Compound, Symmetry, System, Theory, Remark, Result
B1 Cu2 In1 S4, "I-4, No. 82", "Sb_S, substituted fraction x = 1/20", AM05, -, net spin moment of the cell 0.994 μB; largest spin moment on one atom 0.161 μB
S10 Sn4 Zr1, -, "Cl_S (site 2 of 5) in a sheet, substituted fraction x = 1/20", PBEsol, doubtful: the cell isn't fully relaxed, work function 5.50 eV
Ba1 Cd1 Ga2 Zn1, "C2, No. 5", -, r2SCAN, -, volume 23.5 Å³/atom
Bi1 S4 Sb1, "Cm, No. 8", -, MACE-MPA-0 (machine-learned potential), doubtful: it includes the strain energy of another functional's geometry, energy of mixing from BiS2 and SbS2 in the C2/m structure 7.259 meV/atom
RbAlS2, Ama2, -, PBEsol, -, volume 31.0 Å³/atom
Rb3PtH5, P4/mbm, -, HSE06, -, calculated widest gap near the Fermi level 3.707 eV; calculated gap between filled and empty levels 3.707 eV
Pb2HfTiO6, Cm, -, r2SCAN, -, lattice constant a 5.930 Å; lattice constant b 5.775 Å; lattice constant c 7.949 Å
clinocervantite (SbO2), -, "(001)-oriented surface, 3.9 Å thick layer", GAM, -, surface energy 0.64 J/m2
Ge1 N1 Ti2, "R-3m, No. 166", "(11-20)-oriented surface, 9.0 Å thick layer", PET-OMat-S (machine-learned potential), -, surface energy 1.75 J/m2
Cu4 Y1 Zn2, "I4/mmm, No. 139", "(101)-oriented surface, 3.9 Å thick layer", PBEsol, -, density of states within about 0.2 eV of the Fermi level 0.585 states/eV per atom
HgZn6Te7, P1, "I substituting for Te (site 1 of 7), 1 in 14", mBEEF, doubtful: it includes the strain energy of another functional's geometry, substitution energy 1.02 eV
Rh5Pt2, I4/mmm, "(100) surface, 6.7 Å film", PBEsol, -, surface energy 2.65 J/m2
Al1 Y3, "Pm-3m, No. 221", "(311)-oriented surface, 8.5 Å thick layer", HSE12s, doubtful: it includes the strain energy of another functional's geometry, surface energy 1.12 J/m2
Hf1 Ti1 Zn2, "Fm-3m, No. 225", "V_Zn^{0}, relative to the pure elements, supercell of 32 atoms", MACE-MPA-0 (machine-learned potential), -, formation energy 1.68 eV
InAl5, P4/mmm, "(110) surface, 4.2 Å film", PBEsol, -, calculated band gap 0.00 eV
Cd4 Cs1 P3, "P4/mmm, No. 123", "H_i^{0}, relative to the pure elements, supercell of 32 atoms", LDA, doubtful: it includes the strain energy of another functional's geometry, formation energy 0.15 eV